First-principles data

DFT-r2SCAN gives IrMgSr₂O₆ in Fm3̄m (-3.6% biaxial strain in the (001) plane) (remark: not the ground state) a density of states within about 0.2 eV of the Fermi level of 0.116 states/eV per atom, a spin polarisation near the Fermi level of -5.42 % and a largest spin moment on one atom of 1.091 μB. DFT-PBE gives Nb₃Ti₂N₅ in R3̄m (+0.5% biaxial strain in the (11-20) plane) a density of states within about 0.2 eV of the Fermi level of 0.463 states/eV per atom, an energy relative to the unstrained cell of 0.873 meV/atom and a mean in-plane stress, positive in tension of 2.636 GPa. DFT-PBEsol predicts that CaF2-type CoSi₂ has a density of states within about 0.2 eV of the Fermi level of 0.339 states/eV per atom and a mean Fermi velocity of 7.560 10⁵ m/s. DFT (LDA) gives body-centered cubic Au a density of states within about 0.2 eV of the Fermi level of 0.276 states/eV per atom, a mean Fermi velocity of 14.20 10⁵ m/s and an energy relative to the fcc structure of 22.03 meV/atom. DFT-PBE gives NbTaV2Si4 in Pmmm (at 16 GPa) a density of states within about 0.2 eV of the Fermi level of 0.571 states/eV per atom. DFT-PBEsol predicts that Pd5GaAs in P4/mmm (+1% uniaxial strain along [110], other dimensions held) has a density of states within about 0.2 eV of the Fermi level of 0.129 states/eV per atom, an energy relative to the unstrained cell of 1.293 meV/atom and a uniaxial stress, positive in tension of 2.763 GPa. DFT-PBEsol predicts that SrSnNbTiO6 in F-43m (at 2.5 GPa) has a density of states within about 0.2 eV of the Fermi level of 0.262 states/eV per atom. DFT (LDA) gives MoHfN in P3m1 a density of states within about 0.2 eV of the Fermi level of 0.296 states/eV per atom and a mean Fermi velocity of 5.990 10⁵ m/s. DFT-r2SCAN gives SnSSe in P6₃mc a density of states within about 0.2 eV of the Fermi level of 0.334 states/eV per atom. rev-vdW-DF2 predicts that TaLaMg₂O₆ in P4/mmm has a density of states within about 0.2 eV of the Fermi level of 0.203 states/eV per atom. DFT-PBE predicts that CoRuTa₂ in P4/mmm (remark: not the ground state) has a density of states within about 0.2 eV of the Fermi level of 0.981 states/eV per atom, a mean Fermi velocity of 2.702 10⁵ m/s, a spin polarisation near the Fermi level of -14.86 % and a largest spin moment on one atom of 1.358 μB. DFT-PBE predicts that CrTi₄N₅ in R3̄m (at 12 GPa) has a density of states within about 0.2 eV of the Fermi level of 0.416 states/eV per atom, a spin polarisation near the Fermi level of -3.53 % and a largest spin moment on one atom of 2.139 μB. SCC-DFTB (tight binding) predicts that 4H-Ag in P63/mmc (+3% shear strain between [0001] and [11-20]) (remark: doubtful: the differences between the cells may be largely numerical noise or rounding) has a density of states within about 0.2 eV of the Fermi level of 0.343 states/eV per atom. DFT-PBE predicts that WTiO4 in Cmmm (+2% uniaxial strain along [001]) has a density of states within about 0.2 eV of the Fermi level of 0.666 states/eV per atom and a uniaxial stress, positive in tension of 4.791 GPa. DFT-PBEsol gives MgCu2-type Ru₂Th a density of states within about 0.2 eV of the Fermi level of 1.199 states/eV per atom, a shear modulus (Hill average) of 14.58 GPa, a Young's modulus (Hill average) of 42.66 GPa, an elastic constant C11 of 202.2 GPa, an elastic constant C12 of 186.4 GPa and an elastic constant C44 of 22.03 GPa. DFT-PBE predicts that PtZrS₂Se₂ in P3̄m1 (on the lattice of TiPtS2Se2) has a density of states within about 0.2 eV of the Fermi level of 0.204 states/eV per atom.